Simulation summary

Within GGA-PBEsol, CsCl-type TiTc is found to have an E_form of -0.48 eV per atom.

tantalum triselenide (P21/m) was studied in r²SCAN, where its E_form equals -0.70 eV per atom.

calcium metatantalate (P-31m) was studied in HSE, where its E_form equals -3.09 eV per atom.

Within r²SCAN, LiBaIn2P3 (P63/mmc) is found to have an E_form of -0.59 eV per atom.